bare W(110) vs. β-Si3N4(0001), σ(OH) = 6.0 nm⁻², σ(NH) = 6.0 nm⁻², initial uptake of tetrakis(dimethylamido)hafnium after the inhibitor butanal (100 Pa; a full layer wherever it stays), gas-phase precursor at a pressure of 10 Pa by transition-state theory on rev-vdW-DF2//r²SCAN+rVV10 (no better than guessing on published processes) (remark: this method missed its lab check on sticking probabilities; first steps on ideal surfaces, not a film's selectivity; the slab has a lower form; this approach missed its lab check on selectivity; uptake on W(110) may be too high) => base-10 logarithm of the W(110)-to-hydroxylated-Si3N4 uptake rate ratio at 150 °C -19.7, base-10 logarithm of the W(110)-to-hydroxylated-Si3N4 uptake rate ratio at 250 °C -18.0, base-10 logarithm of the W(110)-to-hydroxylated-Si3N4 uptake rate ratio at 350 °C -16.5